When WCu₃Al₂ (space group P6₃/mmc, No. 194) is calculated with HSE06, the calculated band-gap energy is 0.00 eV.
When NaO₂Cl (space group Cmcm, No. 63) is calculated with B1WC, the calculated band-gap energy is 3.64 eV.